Simulation summary

Within HSE06, a pair made of Nb substituting for Hf and Y substituting for Hf in monoclinic hafnium dioxide (charge +1, spin 1/2, about C1 symmetry, nucleus: O with 3 Hf at 2.03 to 2.16 Å, 2.74 Å from the atom with the most spin) is found to have an a_iso(¹⁷O) of -10.4 MHz, a ¹⁷O dipolar hyperfine coupling T (A∥ = a_iso + 2T) of -10.5 MHz, a ¹⁷O quadrupole coupling constant of -1.34 MHz, a η_Q of 0.83, an integrated spin magnetization in the atom's Voronoi volume of 0.060 electrons and a l = 0 projected spin population in the atom's PAW sphere of 0.002 electrons. A pair made of Hf substituting for Al and Si substituting for Al in α-aluminium oxide (R-3c) (charge -1, spin 1/2, about C3 symmetry, nucleus: O with 3 Al at 1.85 to 1.95 Å and 1 Si at 1.87 Å, 1.87 Å from the atom with the most spin, mean of 3 alike) was studied in r2SCAN on HSE06 geometries (remark: this charge is never the stable one; in a test radical the isotropic part was over 25% off the all-electron value), where its a_iso(¹⁷O) equals -97.9 MHz and its ¹⁷O dipolar hyperfine coupling T (A∥ = a_iso + 2T) equals -12.7 MHz.